DFT results

HfMoS4 (Pm) by SCAN+rVV10 -> N(E) within ~0.2 eV of EF 0.531 states/eV per atom
W4Si3Ge (No. 12) by DFT-HSE06 -> N(E) within ~0.2 eV of EF 0.441 states/eV per atom
Zr3Nb3N4 (No. 155) by WC -> N(E) within ~0.2 eV of EF 0.524 states/eV per atom
Ca2NiPd (No. 225) by WC -> N(E) within ~0.2 eV of EF 0.431 states/eV per atom, average Fermi velocity 4.178 10⁵ m/s
TiSnS3Se (No. 6) by MS0 -> N(E) within ~0.2 eV of EF 0.126 states/eV per atom
CuTi2As3 (No. 115), on the lattice of CuHf2As3 by DFT-PBEsol -> N(E) within ~0.2 eV of EF 0.595 states/eV per atom
HfMoS3Te (No. 156), +1.6% biaxial strain in the (0001) plane, other dimensions held by DFT-r2SCAN -> N(E) within ~0.2 eV of EF 0.321 states/eV per atom
SnSi3 (No. 10), on the lattice of GeSi3 by DFT-PBEsol -> N(E) within ~0.2 eV of EF 0.096 states/eV per atom
Ag2InSnSb2 (R3m), -1.5% uniaxial strain along [0001] by HSEsol -> N(E) within ~0.2 eV of EF 0.280 states/eV per atom, E_strain 0.610 meV/atom, uniaxial stress σ (positive in tension) -0.519 GPa
Li2Cd2PBi (No. 160) by DFT (LDA) -> N(E) within ~0.2 eV of EF 0.050 states/eV per atom
A15 Mo3Pt (Pm-3n) by DFT-PBEsol (remark: doubtful: the average over energy may be far from the value at the Fermi level itself, and can even change the other way) -> N(E) within ~0.2 eV of EF 1.025 states/eV per atom
AlTe (No. 225), -1.5% uniaxial strain along [001] by vdW-DF-C09 -> N(E) within ~0.2 eV of EF 0.447 states/eV per atom, average Fermi velocity 9.593 10⁵ m/s, E_strain 2.053 meV/atom, uniaxial stress σ (positive in tension) -1.783 GPa